Calculated properties

Calculations on Y5IrIn4 (space group P4/mmm) with r²SCAN yield a log moment slope with log volume of 1.29 and a hydrostatic bulk modulus of 69.0 GPa.
With HSE06, we obtain for tetragonal SrCoCl4 (space group I4_1/a, #88) a theoretical least direct gap of 4.78 eV.
Calculations on monoclinic BiScS2 (space group P2/c, #13) with r2SCAN+rVV10 yield a mean Bader charge (Bi) of 0.52 e, a mean Bader charge (Sc) of 1.86 e and a mean Bader charge (S) of -1.19 e.
Calculations on tetragonal Sr2In5Al3 (space group P-4m2, #115) with r²SCAN yield a states at the Fermi level per eV per atom of its element (Sr 4d) of 0.15, a states at the Fermi level per eV per atom of its element (In 5s) of 0.053, a states at the Fermi level per eV per atom of its element (In 5p) of 0.16 and a states at the Fermi level per eV per atom of its element (Al 3p) of 0.17.
Calculations on MgPt2Zn (space group P4/mmm) with r²SCAN yield a unscreened plasma energy of free electrons of 7.16 eV, a least unscreened plasma energy over polarisations of 6.77 eV, a lowest plasmon of 15.39 eV, a plasmonic quality −ε1/ε2 at 633 nm of 0.43, a sunlight absorbed by an opaque piece of 34 % and a daylight through a 10 nm film of 29 %.
Calculations on Ba3Hg10In (space group Immm) with r²SCAN yield a plasma frequency of 3.00 eV, a rms Fermi velocity of 4.81 ×10⁵ m/s, a resistivity times mean free path of 28.6 ×10⁻¹⁶ Ω m², a lowest plasma frequency of 2.56 eV, a highest plasma frequency of 3.41 eV and a resistivity times mean free path along best axis of 24.1 ×10⁻¹⁶ Ω m².
Calculations on La8RuCu2 (space group C2/m) with r²SCAN yield a quadrupole coupling size (Cu) of 11.8 MHz and a highest NQR line (Cu) of 5.91 MHz.
With r²SCAN, we obtain for Rh3Zn2Sn (space group P-3m1) a formation energy of -0.54 eV/atom.
With r2SCAN+rVV10, we obtain for hexagonal Y6AlTe2 (space group P-62m, #189) an electrons per atom (filled shells, Te 5p) of 4.4 and a band centre from the Fermi level (filled shells, Te 5p) of -4.54 eV.
Calculations on SrCaZn2Sn2 (space group P-3m1) with r²SCAN (remark: metallic, and in good metals electrons carry most of the heat) yield a bulk over shear modulus of 1.28, a longitudinal sound speed of 4.20 km/s, a transverse sound speed of 2.60 km/s, a mean sound speed of 2.87 km/s, a Debye temperature of 286 K and a minimum lattice thermal conductivity of 0.59 W/(m K).
Calculations on monoclinic PdS2 (space group C2/m, #12) with r2SCAN+rVV10 yield an energy above hull of 57 meV/atom, a cohesive energy of 3.82 eV/atom and a density of 5.02 g/cm³. In experiments on PdS2 (Pbca), the density is 4.75 g/cm³.
Calculations on tetragonal La2S3 (space group I-42d, #122) with r2SCAN+rVV10 yield a mean Bader basin volume (La) of 20.4 Å³ and a mean Bader basin volume (S) of 27.8 Å³.